With r2SCAN + spin-orbit coupling, we obtain for hole transport in tetragonal MgZn2F6 in P42/mnm, #136 a Seebeck coefficient at 600 K (doping 1e+18 per cm³) of 838 μV/K, a Seebeck coefficient at 600 K (doping 1e+19 per cm³) of 640 μV/K, a Seebeck coefficient at 600 K (doping 1e+20 per cm³) of 442 μV/K and a Seebeck coefficient at 600 K (doping 1e+21 per cm³) of 244 μV/K. Calculations on cubic YB12 in Fm-3m, #225 with r2SCAN meta-GGA yield a nearest neighbours (B–B) of 1.72 Å and a nearest neighbours (Y–B) of 2.78 Å. With r2SCAN meta-GGA, we obtain for orthorhombic SrPdIn4 in Cmcm, #63 (remark: without LO-TO splitting) a highest zone-center phonon frequency of 179 cm⁻¹. Calculations on low-temperature GeS2 in Fdd2, #43 with r2SCAN+rVV10 and r2SCAN yield a strongest infrared line of 366 cm-1, a strongest infrared line's intensity of 165 km/mol, a total infrared intensity of 786 km/mol and a highest polar longitudinal frequency of 442 cm-1. With r2SCAN+U and HSE06, we obtain for trigonal RbW3Cl9 in P-3, #147 a highest polar longitudinal frequency of 327 cm-1. Calculations on rhombohedral ZnAl4As4Se in R3m, #160 with r2SCAN meta-GGA yield a static dielectric constant of 10.2. With r2SCAN+U, we obtain for MgVSiO5 in P1 a spontaneous polarisation of 46.6 μC/cm² and a switching barrier upper bound of 6.3 meV/atom. Calculations on conduction electrons in monoclinic Hg3TeS2 in Cc, #9 with r2SCAN + spin-orbit coupling (remark: The undoped crystal's own electrons and holes change the coefficient by 10 μV/K or more up to 10¹⁸ per cm³ at 300 K, up to 10¹⁹ at 600 K and up to 10¹⁹ at 900 K, and the second set's often at heavier doping and lower temperature too. Those values hang on the gap, and on giving electrons and holes the same relaxation time. r2SCAN usually makes a gap too narrow) yield a Seebeck coefficient at 900 K (doping 1e+18 per cm³) of -55 μV/K, a Seebeck coefficient at 900 K (doping 1e+19 per cm³) of -72 μV/K and a Seebeck coefficient at 900 K (doping 1e+20 per cm³) of -63 μV/K. With r2SCAN+rVV10, we obtain for monoclinic CrPSe2S2 in C2/m, #12 a highest phonon frequency of 597 cm-1, a highest longitudinal phonon frequency at gamma of 597 cm-1, a mean phonon frequency of 238 cm-1, a Debye temperature of the mean phonon frequency of 456 K, a widest phonon gap of 79 cm-1 and a zero point energy of 44.2 meV/atom. Calculations on cubic CdZn3S4 in P-43m, #215 (600 K) with r2SCAN meta-GGA yield a frequency below which heat is carried (50%) of 40 cm-1 and a frequency below which heat is carried (90%) of 97 cm-1. With HSE06 + spin-orbit coupling, we obtain for electrons in BaMgAs2 in Fmm2 a Seebeck coefficient at 600 K (doping 1e+18 per cm³) of -27 μV/K, a Seebeck coefficient at 600 K (doping 1e+19 per cm³) of -125 μV/K and a Seebeck coefficient at 600 K (doping 1e+20 per cm³) of -81 μV/K. With r2SCAN meta-GGA, we obtain for SrLuCuS3 in Cmcm a highest polar longitudinal frequency of 300 cm-1. With r2SCAN+rVV10, we obtain for tetragonal In2SbP in I-42d, #122 (600 K) a median free path (heat carriers) of 190 nm, a median speed (heat carriers) of 2.2 km/s and a median lifetime (heat carriers) of 92 ps. Calculations on hole transport in monoclinic BaAg2SiTe3S in Cm, #8 with r2SCAN + spin-orbit coupling (remark: The undoped crystal's own electrons and holes change the coefficient by 10 μV/K or more up to 10¹⁸ per cm³ at 900 K, and the second set's often at heavier doping and lower temperature too. Those values hang on the gap, and on giving electrons and holes the same relaxation time. r2SCAN usually makes a gap too narrow. HSE06 gives these bands a gap of 1.28 eV) yield a highest power factor over relaxation time (with a coefficient of at least 100 microvolt per K, 300 K) of 2.7 ×10¹⁰ W/(m K² s), a highest power factor over relaxation time (with a coefficient of at least 100 microvolt per K, 600 K) of 7.8 ×10¹⁰ W/(m K² s) and a highest power factor over relaxation time (with a coefficient of at least 100 microvolt per K, 900 K) of 23 ×10¹⁰ W/(m K² s). With r2SCAN+rVV10 and r2SCAN, we obtain for monoclinic Ge2SeS in P21/m, #11 a strongest infrared line of 218 cm-1, a strongest infrared line's intensity of 377 km/mol, a total infrared intensity of 1602 km/mol and a highest polar longitudinal frequency of 317 cm-1. Calculations on tetragonal SrNb5O8 in P4/m, #83 with r2SCAN meta-GGA yield a volume of 12.6 Å³ per atom. With HSE06 hybrid DFT, we obtain for conduction electrons in rhombohedral TlDySe2 in R-3m, #166 a Seebeck coefficient at 300 K (doping 1e+18 per cm³) of -609 μV/K, a Seebeck coefficient at 300 K (doping 1e+19 per cm³) of -412 μV/K, a Seebeck coefficient at 300 K (doping 1e+20 per cm³) of -225 μV/K and a Seebeck coefficient at 300 K (doping 1e+21 per cm³) of -84 μV/K. Calculations on orthorhombic MnAl2TeO8 in Cmmm, #65 with r2SCAN+U yield a nearest neighbours (Al–O) of 1.85 Å, a nearest neighbours (Mn–O) of 1.87 Å and a nearest neighbours (Te–O) of 1.91 Å. Calculations on electrons in HgCdSe2 in P3m1 with r2SCAN + spin-orbit coupling (remark: The undoped crystal's own electrons and holes change the coefficient by 10 μV/K or more up to 10¹⁸ per cm³ at 600 K and up to 10¹⁹ at 900 K, and the second set's often at heavier doping and lower temperature too. Those values hang on the gap, and on giving electrons and holes the same relaxation time. r2SCAN usually makes a gap too narrow. HSE06 gives these bands a gap of 0.47 eV) yield a highest power factor over relaxation time (300 K) of 0.50 ×10¹⁰ W/(m K² s), a highest power factor over relaxation time (600 K) of 1.8 ×10¹⁰ W/(m K² s) and a highest power factor over relaxation time (900 K) of 3.8 ×10¹⁰ W/(m K² s). With r2SCAN meta-GGA, we obtain for hexagonal Ga5O7(OH) in P63mc, #186 (300 K) a median free path (heat carriers) of 41 nm, a median speed (heat carriers) of 3.9 km/s and a median lifetime (heat carriers) of 8.5 ps. With r2SCAN meta-GGA, we obtain for Cu3In2(PO4)4 in P21/c a mean phonon frequency (Cu) of 197 cm-1, a mean phonon frequency (In) of 169 cm-1, a mean phonon frequency (P) of 634 cm-1 and a mean phonon frequency (O) of 516 cm-1. With r2SCAN meta-GGA, we obtain for monoclinic Y4N2Te2S in C2/m, #12 a highest phonon frequency of 670 cm-1, a highest longitudinal phonon frequency at gamma of 670 cm-1, a mean phonon frequency of 221 cm-1, a Debye temperature of the mean phonon frequency of 424 K, a widest phonon gap of 53 cm-1 and a zero point energy of 41.1 meV/atom. With HSE06 + spin-orbit coupling, we obtain for tetragonal Sc2Ir5SiB2 in P4/mbm, #127 a undoped conductivity over relaxation time (a, 300 K) of 64 ×10¹⁸ per Ω m s, a undoped conductivity over relaxation time (a, 600 K) of 64 ×10¹⁸ per Ω m s, a undoped conductivity over relaxation time (a, 900 K) of 63 ×10¹⁸ per Ω m s, a undoped conductivity over relaxation time (c, 300 K) of 530 ×10¹⁸ per Ω m s, a undoped conductivity over relaxation time (c, 600 K) of 520 ×10¹⁸ per Ω m s and a undoped conductivity over relaxation time (c, 900 K) of 510 ×10¹⁸ per Ω m s. Calculations on conduction electrons in trigonal BaSrAg2P2 in P-3m1, #164 with HSE06 + spin-orbit coupling yield a Seebeck coefficient at 600 K (doping 1e+18 per cm³) of -660 μV/K, a Seebeck coefficient at 600 K (doping 1e+19 per cm³) of -490 μV/K, a Seebeck coefficient at 600 K (doping 1e+20 per cm³) of -292 μV/K and a Seebeck coefficient at 600 K (doping 1e+21 per cm³) of -102 μV/K.